Simulation summary

PBEsol on HSE06 geometries predicts that the Si-O pair (Si_In–O_P) in zinc-blende indium phosphide (charge +1, spin 1/2, about Cs symmetry) (remark: this charge is never the stable one) has a summed spin population Σρ(In) of 0.53 electrons, a summed spin population Σρ(O) of 0.08 electrons, a summed spin population Σρ(P) of 0.38 electrons and a summed spin population Σρ(Si) of 0.01 electrons.

harmonic transition-state theory on optB88-vdW//rev-vdW-DF2 predicts that Cl elimination from SiCl3N(C(CH3)(NCH(CH3)2))(CH(CH3)2)* on Ni/Si-terminated NiSi(010), lattice axes ordered b < a < c, yielding SiCl2N(C(CH3)(NCH(CH3)2))(CH(CH3)2)* + Cl* (remark: the same calculation in rev-vdW-DF2 missed its lab check on barriers) has a log10 kb (s⁻¹ per site, unit coverages) at 300 °C of -4.6 and a common logarithm of the reaction probability per molecule striking the surface from the gas at 300 °C of -0.6.

r2SCAN ΔSCF on r2SCAN+rVV10 geometries gives a Ti atom (bonded to 4 Cl, and to O of the surface) of intact adsorbed TiCl4 on hydroxylated anatase TiO2(001), with 4.7 terminal OH per nm² (coverage 0.78 per nm²) (remark: not checked against measurements; the real surface's full reconstruction is left out; a bond of the surface opens; less sure for a transition metal in a compound) a Ti 2p3/2 binding-energy shift excluding final-state relaxation, relative to Ti coordinated to 4 Cl in gaseous TiCl4 of -0.04 eV.

rev-vdW-DF2 predicts that the reaction AlH3(N(CH3)3)* → AlH2(N(CH3)3)* + H* on Al-terminated RuAl(100) precovered with 1.9 dmbd per nm² (1.61 nm² cell, dmbd: 2,3-dimethylbutadiene) has an aluminum-hydrogen distance in the activated complex (bond being broken) of 3.72 Å, an abs(ν_imag) at the TS, rigid slab of 364 cm-1, a net charge on the adsorbate at the saddle point (Bader partitioning) of -0.54 e and a ZPE correction to the forward barrier of -0.08 eV.